ZnAg2La3 (space group No. 123), (110) surface plane, thickness t = 10.6 Å by vdW-DF2 -> electron work function 3.30 eV
PbKP (space group No. 186), (11-20) surface plane, thickness t = 8.3 Å by HSE06 -> mean NN distance 2.807 angstrom, extent of the slab's atomic coordinates along the surface normal 6.919 angstrom, shortest interatomic distance d_min 2.594 angstrom
Sn2VSe6 (space group No. 162), 2D sheet, 1L by PBEsol (remark: doubtful: it includes the strain energy of another functional's geometry) -> E_form -0.38 eV per atom
Mo by LDA -> N(E) within ~0.4 eV of EF 0.682 states/eV per atom, G_VRH 127.0 GPa, Hill Young's modulus EH 332.5 GPa, C11 505.8 GPa, C12 182.4 GPa, C44 108.0 GPa [expt.: shear modulus 125.6 GPa (bcc, polycrystal, 298 K), Young's modulus 329 GPa (wire), C11 455 GPa (single crystal), C12 172 GPa (cubic, single crystal, 298 K, adiabatic), C44 109 GPa (bcc, single crystal)]
Ag3CaSrBaO6 (space group No. 8) by HSE06 -> volume 15.1 Å³/atom
ordered Hf0.5Ti0.5NiCuIn (space group No. 115) by HISS -> N(E) within ~0.4 eV of EF 0.305 states/eV per atom
TlCs2Sb (space group No. 11), (010) surface plane, thickness t = 7.1 Å by rSCAN -> electron affinity 1.85 eV
ZrYGe, film, in (100) orientation,, about 8 Å thick, orientation given in the ordered crystal's axes, with lanthanum in place of the outermost yttrium by r2SCAN -> electron work function 3.08 eV
Ti2LaKO6 (space group No. 44), neutral La vacancy, supercell size: 40 atoms by r2SCAN -> net spin magnetisation per cell 3 μ_B, largest on-site spin moment 0.210 μ_B
Ga4Pd3Pt (space group No. 146), Al substituting for Ga (next to 6 Ga, 6 Pd and 1 Pt), site fraction 1/16 by r2SCAN -> N(E) within ~0.4 eV of EF 0.249 states/eV per atom
Al3Cu3Ag (space group No. 160), (11-20) surface plane, thickness t = 4.1 Å by LDA (remark: doubtful: the cells may differ in a second way, such as a distortion that only some of them made, so their differences needn't come from the stated change) -> electron work function 4.61 eV
CsNO2 (space group No. 152) by HSE06 -> computed largest gap near EF 4.381 eV, computed E_LUMO − E_HOMO 4.381 eV
Sc5Sb3S (space group No. 162), P substituting for S, site fraction 1/6 by r2SCAN -> lattice parameter a 8.459 angstrom, length of lattice vector c 6.204 angstrom, average distance from the dopant site to its 6 nearest neighbors 2.591 angstrom, relative change in mean atomic volume 0.306 %
RuSn3Pb5 (space group Amm2) by PBEsol -> transverse sound velocity vt of the polycrystalline aggregate 1.124 km s⁻¹, θD from elastic constants 126.7 K
ZrLa2SrO6 (space group No. 146), Ta substituting for Zr, site fraction 1/4 by r2SCAN -> ΔE_sub 2.89 eV
Co3Ni (space group P63/mmc), (10-10) surface, 8.5 Å film by PBEsol -> mean NN distance 2.392 angstrom, extent of the slab's atomic coordinates along the surface normal 6.929 angstrom, shortest interatomic distance d_min 2.358 angstrom
Al3GaN3Sb, neutral Sb vacancy in a sheet, supercell size: 32 atoms by TM (remark: doubtful) -> electron work function 4.38 eV
Sn2CuAu8 (space group No. 71), neutral Au vacancy (10-fold site), 33-atom simulation cell, with respect to the elemental phases by PBEsol -> formation energy E_f 0.73 eV
Ta4W5 (space group I4/mmm), (101) surface, 12.1 Å film by r2SCAN -> N(E) within ~0.2 eV of EF 0.772 states/eV per atom
AuCo4Ti (space group No. 216), Pt substituting for Au, site fraction 1/4 by PBEsol -> ΔE_sub -0.69 eV
Sn2Pt2NbSc (space group No. 31), (100) surface plane, thickness t = 8.8 Å by HSEsol -> ionization energy 4.30 eV
ordered Cd0.5Hg0.5S0.25Te0.75 (space group No. 160), (11-20) surface plane, thickness t = 4.5 Å by HSE06 -> computed direct band gap 2.296 eV
ordered In0.6Ga0.4P (space group No. 8), Al substituting for In (site 1 of 3), site fraction 1/9 by PBEsol+D3(BJ) (remark: doubtful: it includes the strain energy of another functional's geometry) -> ΔE_sub -0.78 eV
MoMgN2 (space group No. 194), Cd substituting for Mg, site fraction 1/8 by PET-OMAD-S+D3(BJ) (machine-learned potential) -> ΔE_sub 4.26 eV